Computed values

compound & space group & system & functional & remark & result & measured \\
\hline
Nb-W-Mo compound NbW3Mo & #42 & (010) face, thickness t = 6.7 Å & DFT (r2SCAN) & - & γ_surf 3.31 J/m² & - \\
Cs2Rb2K4PdPt3Te8 & #1 & - & hybrid DFT (HSE06) & - & calculated band gap E_g 1.48 eV & - \\
ZrAuIn & F-43m & (110) surface, 6.8 Å film & optB88-vdW & - & work function 4.39 eV & - \\
ordered Sn0.25Ge0.5Si0.25Se2 & #3 & chlorine dopant on a selenium site (next to 1 Si and 1 Sn), 1/16 substitution & PET-OMat-S+D3(BJ) (machine-learned potential) & doubtful: it relaxed to a cell whose proportions differ from the given one's by over 8% & substitution energy E_sub -0.47 eV & - \\
Sc-Ru-Ni-Zn compound ScRuNiZn & #216 & hafnium dopant on a scandium site, 1/8 substitution & hybrid DFT (HSE06) & - & substitution energy E_sub -0.54 eV & - \\
SrBi2O6 & P-31m & - & evGW0@r²SCAN & - & calculated max. energy gap near E_F 3.398 eV; calculated electronic gap between occupied and empty levels 3.398 eV & optical gap = 2.0 eV (diffuse reflectance) \\
ZnPSeS2 & C2/m & sheet, 2 layers & HISS+SOC & - & calculated E_g^dir 3.715 eV & - \\
Y-Pd-Sn compound YPd2Sn2 & #129 & (100) face, thickness t = 4.4 Å & DFT (r2SCAN) & - & DOS within ~0.2 eV of E_F 0.539 states/eV per atom & - \\
LuRe2 & P63/mmc & (10-10) surface, 9.2 Å film & hybrid DFT (HSE06) & doubtful: it includes the strain energy of another functional's geometry & γ_surf 2.40 J/m² & - \\
HfFeGe (hafnium iron germanide) & #139 & (001) face, thickness t = 6.6 Å & DFT (PBEsol) & - & DOS within ~0.2 eV of E_F 0.536 states/eV per atom; maximum atom-resolved spin moment 0.000 μB & - \\
YBiO2I2 & - & sheet & r²SCAN+D3(BJ) & doubtful & valence band maximum below the vacuum level 6.50 eV & - \\
Mg7Sb (magnesium antimonide) & #187 & silver dopant on a magnesium site (site 2 of 3), 1/42 substitution & rSCAN & doubtful & DOS within ~0.4 eV of E_F 0.355 states/eV per atom & - \\